1. lone zinc adatom on suspended monolayer graphene with a subnanometre one-ring pore (six C atoms removed) whose 6 edge atoms are each capped by one hydrogen atom, at the relaxed adatom position: r²SCAN+rVV10 (remark: this method missed its lab check) magnitude of z relative to the sheet midplane 2.53 Å
2. single Au atom on freestanding monolayer 1H-MoS2 with a V_Mo defect, at the relaxed adatom position: r²SCAN+rVV10 (remark: this method missed its lab check) magnitude of z relative to the sheet midplane 0.59 Å
3. single Bi atom on freestanding pristine monolayer GaS, at the saddle point for penetration through the sheet: r²SCAN+rVV10 magnitude of z relative to the sheet midplane 0.12 Å, atoms-in-molecules (AIM) charge on Bi 0.14 e, Hirshfeld magnetic moment of Bi 0.17 μB, total magnetic moment 1 μB, shortest Bi-S distance 2.68 Å, shortest Bi-Ga distance 2.71 Å
4. single bismuth atom on free-standing graphene with a divacancy whose 4 rim atoms alternate N, O, N, ..., at the saddle point for penetration through the sheet: r²SCAN+rVV10 (remark: the highest hop lies on one face, not in the crossing) magnitude of z relative to the sheet midplane 1.16 Å, atoms-in-molecules (AIM) charge on Bi 1.48 e, shortest Bi-O distance 2.12 Å, shortest Bi-N distance 2.31 Å, ΔE_def(sheet) 4.02 eV
5. one Co atom on a free-standing octahedral (1T) ZrS2 monolayer missing one S atom from the upper face and a nearest S atom from the lower face, at the relaxed adatom position: r²SCAN+rVV10 (remark: this method missed its lab check) magnitude of z relative to the sheet midplane 1.01 Å
6. one In atom on free-standing monolayer 1H-WSe2 with two neighbouring empty Se columns, at the transition state for passing through: r²SCAN+rVV10 (remark: the highest hop lies on one face, not in the crossing) magnitude of z relative to the sheet midplane 3.86 Å, atoms-in-molecules (AIM) charge on In 0.70 e, Hirshfeld magnetic moment of In 0.01 μB, total magnetic moment 1 μB, shortest In-Se distance 2.86 Å, ΔE_def(sheet) 0.27 eV
7. one Ga atom on a free-standing pristine MoSe2 monolayer with the trigonal prismatic 1H structure, at the saddle point for penetration through the sheet: r²SCAN+rVV10 magnitude of z relative to the sheet midplane 0.78 Å, atoms-in-molecules (AIM) charge on Ga 0.62 e, Hirshfeld magnetic moment of Ga 0.06 μB, total magnetic moment 1 μB, shortest Ga-Se distance 2.27 Å, shortest Ga-Mo distance 2.47 Å
8. one Co atom adsorbed on 6% biaxially tensile-strained free-standing pristine monolayer 1H-WSe2, in its most strongly bound position: r²SCAN+rVV10 magnitude of z relative to the sheet midplane 0.64 Å, atoms-in-molecules (AIM) charge on Co 0.13 e, Hirshfeld magnetic moment of Co 1.02 μB, total magnetic moment 1 μB, shortest Co-W distance 2.36 Å, shortest Co-Se distance 2.37 Å
9. Ta adatom on a free-standing 1H-WSe2 monolayer with a V_Se2 column vacancy (top and bottom Se of the same column missing), at the saddle point for penetration through the sheet: r²SCAN+rVV10 magnitude of z relative to the sheet midplane 0.00 Å, atoms-in-molecules (AIM) charge on Ta 1.31 e, Hirshfeld magnetic moment of Ta 0.16 μB, total magnetic moment 1 μB, shortest Ta-Se distance 2.44 Å, shortest Ta-W distance 2.54 Å
10. single Ir atom on freestanding monolayer 1H-TaS2 with a V_Ta defect, at the relaxed adatom position: rev-vdW-DF2 (remark: the same calculation in r2SCAN+rVV10 missed its lab check) magnitude of z relative to the sheet midplane 1.41 Å
11. single Mn adatom on freestanding graphene with a divacancy passivated by 4 H atoms, one per edge atom, at the relaxed adatom position: r²SCAN+rVV10 (remark: this method missed its lab check) magnitude of z relative to the sheet midplane 2.10 Å
12. single Pd atom on freestanding monolayer h-BN with a single B vacancy whose 3 rim atoms are exchanged for O, at the saddle point for penetration through the sheet: r²SCAN+rVV10 magnitude of z relative to the sheet midplane 1.99 Å, atoms-in-molecules (AIM) charge on Pd 0.08 e, Hirshfeld magnetic moment of Pd 0.00 μB, total magnetic moment 0 μB, shortest Pd-B distance 1.94 Å, shortest Pd-O distance 1.95 Å